[rev-vdW-DF2] reaction Cu(P(CH3)3)(Cp)* → Cu(P(CH3)3)* + (Cp)* on Al-terminated θ-CuAl2(001) precovered with 6.0 C2H5 per nm², 1.83 nm² cell (remark: the saddle has no imaginary mode on a rigid slab; the surface itself rearranges; the layer rearranges into a higher form than its reference, and a lower one may exist; the search may have missed a lower arrangement of the layer; getting through the layer probably has a higher barrier): length of the breaking Cu-C bond in the transition state = 2.60 angstrom, q_ads(TS), net Bader charge = -1.94 e, ZPE correction to the forward barrier = 0.00 eV